First-principles data

We ran DFT (PBEsol) on wurtzite InAs (with -2% equibiaxial strain applied parallel to (0001)) and found that its a is 4.213 Å and its unit-cell edge length c is 7.153 Å. In the lab, unstrained InAs (wurtzite, P63mc) shows a = 4.274 Å.
We ran DFT (PBEsol) on tetragonal CaBaZr₂O₆ in P4/mmm and found that its a is 4.146 Å, its unit-cell edge length c is 8.286 Å, its mass density is 5.316 g cm⁻³, its average nearest-neighbour interatomic distance is 2.229 Å and its Ca–neighbour distance averaged over the 12 closest atoms is 2.890 Å.